First-principles data

| Crystal | Symmetry | Case | Theory | Remark | Result |
|---|---|---|---|---|---|
| HfPr3As2F7 | No. 160 | - | DFT-r2SCAN | 4f levels left out | calculated band gap 0.33 eV |
| LaSbS3 | No. 11 | - | r2SCANh | - | mean atomic volume 24.8 Å3/atom |
| LiP3 | No. 1 | - | DFT-r2SCAN | - | enthalpy of formation -0.32 eV atom⁻¹ |
| Sc2YP2S | No. 71 | - | DFT-r2SCAN | - | r2SCAN resistivity of a square wire of width 8 nm at 300 K 27.5 μΩ-cm |
| PdZnO2 | No. 131 | - | DFT-r2SCAN | - | modulus of rigidity (G) 34 GPa; Young modulus 96 GPa |
| PtBa4 | No. 166 | start: r²SCAN | G0W0@r2SCAN | - | G0W0 quasiparticle lifetime of electrons 2 eV above the Fermi level 2.5 fs; G0W0 electron inelastic mean free path at 2 eV 0.5 nm; G0W0 hole lifetime at 2 eV 1.8 fs; G0W0 hole inelastic mean free path at 2 eV 0.6 nm; G0W0 electron inelastic mean free path at 5 eV 0.3 nm |
| GaZn2LiO4 | No. 121 | temperature: 300 | DFT-r2SCAN | - | κph ∥ c (300 K, BTE, r2SCAN) 28.55 W/m-K |
| VBaB2O6 | No. 148 | temperature: 300, grain: 50 | Boltzmann equation in PET-OMat, on a structure that the potential relaxed and DFT didn't | - | Tr(κL)/3 at 300 K (BTE, ML interatomic potential) 2.49 W/m-K; maximum directional lattice thermal conductivity κ_lat at T = 300 K (BTE with MLIP force constants) 2.94 W/m-K; Boltzmann-transport lattice thermal conductivity κl along the poorest-conducting direction at 300 K from a machine-learned force field 1.60 W/m-K; anisotropy factor κ_lat(max)/κ_lat(min) at T = 300 K from the BTE with MLIP force constants 1.83; isotropic average of κl at 300 K in the absence of isotopic disorder (MLFF-based Boltzmann transport calculation) 2.51 W/m-K; MLIP-predicted mean relative line width of the phonon modes at 300 K from the Peierls-Boltzmann equation 4.49 % |